Simulation summary

DFT-r2SCAN gives the (0001) surface of trigonal LiPt$_{3}$Cu (P3m1) an E$_{surf}$ of 0.78 J m⁻².
DFT-r2SCAN predicts that Heusler Ir$_{2}$MnGa has a ΔH$_{f}$ of -0.50 eV atom⁻¹.
DFT-r2SCAN predicts that hexagonal MgTaN$_{2}$ (P6$_{3}$/mmc) has an incompressibility of 241 GPa.
RPBE gives the (001) surface of Fe5Rh2Pd3 (C2/m) (slab: large) an energy of oxygen adsorption with the revised Perdew–Burke–Ernzerhof (RPBE) functional of 0.50 eV.
DFT-r2SCAN gives the (113) surface of tetragonal Pt$_{5}$SnSi (P4/mmm) an E$_{surf}$ of 1.68 J m⁻².
DFT-r2SCAN predicts that rhombohedral Hf$_{2}$Zr$_{7}$N$_{10}$ (R-3m) has a net magnetization of 0.00 μB per atom.
DFT-r2SCAN predicts that La2Rh2In (P4/mbm) has a theoretical band gap E$_{g}$ of 0.00 eV.
DFT-r2SCAN gives hexagonal Pd$_{2}$Cu (P6$_{3}$/mmc) a ΔH$_{f}$ of -0.05 eV atom⁻¹.